DFT results

| compound | symmetry | method | result |
|---|---|---|---|
| CsZnAs | C2/m | r2SCAN meta-GGA | a-axis length 14.54 Å; b-axis lattice constant 4.198 Å; c-axis lattice parameter 6.758 Å; density 4.564 g/cm3; mean nearest-neighbour distance 2.852 Å; cell angle beta (conventional cell) 105.4 deg |
| Ta2Cr3Mn | R-3m | r2SCAN+rVV10 | N(E) within ~0.2 eV of E_F 1.220 states/eV per atom |